## orthorhombic TiW (Cmmm, #65), (010) surface plane, t$_{film}$ = 13.7 Å
PET-MAD-S 1.6 (machine-learned potential) results
surface energy: 2.60 J/m²

## Fe2PtPd (Pmmm), (110) surface, 8.7 Å film
GGA-PBEsol results
surface energy: 2.05 J/m²

## monoclinic PtNiSiGe (P2$_1$, #4), (001) surface plane, t$_{film}$ = 14.1 Å
DFT-LDA results
surface energy: 1.43 J/m²

## BiSbSTe2 (Pm), (010) surface, 10.5 Å film
PET-OMat-S (machine-learned potential) results
surface energy: 0.32 J/m²

## orthorhombic Sc$_2$Pt$_3$Si$_2$ (Pbam, #55), (010) surface plane, t$_{film}$ = 8.7 Å
GGA-PBEsol results
surface energy: 2.03 J/m²

## C40 TaSi2 (P6422), (0001) surface, 10.9 Å film
GGA-PBE results
remark: doubtful: it includes the strain energy of another functional's geometry
surface energy: 2.41 J/m²

## chalcopyrite ZnSnP$_2$, (110) surface plane, t$_{film}$ = 4.0 Å
PET-OMAD-S (machine-learned potential) results
surface energy: 0.69 J/m²

## GaAlNAs (P3m1), (11-20) surface, 3.5 Å film
DFT-LDA results
remark: doubtful: it includes the strain energy of another functional's geometry
surface energy: 0.28 J/m²